Simulation summary

a-SiO$_2$, surface OH number density = 4.1 per nm², etch step (*O)2Si(OH)2 + HF(g) + H2O(g) → (*O)SiF(OH)2 + *OH + H2O(g) (HF breaking the Si-O back bond, with H2O as the proton's relay), Si site with initial Si–O bond lengths of 1.60, 1.63, 1.64 and 1.64 Å, cell area 1.45 nm² by r2SCAN+rVV10 (remark: one patch of a glass that a learned potential made; one site of one small amorphous model; the surface is metastable, as it has a lower form) -> silicon-fluorine distance in the transition-state geometry, for the bond that forms 1.90 Å, O-H distance at the transition state (a bond that the reaction forms, shorter of two) 1.03 Å, O-H distance at the transition state (a bond that the reaction forms, longer of two) 1.71 Å, F-H separation at the saddle point (bond broken in the reaction) 1.49 Å, O-H separation at the saddle point (bond broken in the reaction) 1.00 Å, Si-O separation at the saddle point (bond broken in the reaction) 1.69 Å
β-Si3N4(0001) with 6.0 F and 6.0 NH per nm², etch step (*N)2(*NH)SiF + HF(g) + HF(g) → (*N)2SiF2···*NH2 + HF(g) (HF adding across the Si-N back bond (to *NH), with a second HF as the proton's relay), 1.50 nm² cell by r2SCAN+rVV10 -> Si-F distance at the transition state (a bond that the reaction forms) 2.39 Å, F-H distance at the transition state (a bond that the reaction forms) 1.14 Å, N-H distance at the transition state (a bond that the reaction forms) 1.07 Å, F-H distance at the transition state (a bond that the reaction breaks, shorter of two) 1.16 Å, F-H distance at the transition state (a bond that the reaction breaks, longer of two) 1.63 Å, lower-bound value of the transition structure's imaginary frequency 201 1/cm
Si(100)(2×1) with two Cl atoms per dimer (one on each Si), etch step (*Si)2(*SiCl)Si• + CH2F2(g) → (*Si)2(*SiCl)SiF + CH2F(g) (the dangling bond taking F from CH2F2), cell area 1.18 nm² by r2SCAN+rVV10 -> Si-F distance at the transition state (a bond that the reaction forms) 1.91 Å, scissile F–C bond length in the transition structure 1.68 Å, lower-bound value of the transition structure's imaginary frequency 648 1/cm